Crystal, Symmetry, System, Method, Remark, Result
alpha-As2Te3, "C2/m, #12", "Pt substitutional on As (PtAs), Wyckoff letter i, multiplicity 4, bonded to 6 Te, mean bond length 2.87 Å", r2SCAN+rVV10, this charge state isn't settled, "distance from the Pt atom to its nearest neighbour, Te (charge -1) 2.68 Å; displacement of the Pt atom from the lattice site (charge -1) 0.19 Å"
BiSbTe3, "P2/m, #10", "Pt substitutional on Sb (PtSb), ordered phase of the alloy", HSE06 hybrid DFT, -, "distance from the Pt atom to its nearest neighbour, Te (charge +1) 2.71 Å; displacement of the Pt atom from the lattice site (charge +1) 0.28 Å; distance from the Pt atom to its nearest neighbour, Te (charge -1) 2.65 Å; displacement of the Pt atom from the lattice site (charge -1) 0.28 Å"
ZnTe, F-43m, Pt on Zn's site, DD-RSH-CAM, -, "distance from the Pt atom to its nearest neighbour, Te (charge -2) 2.56 Å; displacement of the Pt atom from the lattice site (charge -2) 0.03 Å"